DFT results

DD-r2SCANH with spin-orbit coupling gives Li4HfTiO6 [C2/c] a calculated band gap of 6.19 eV.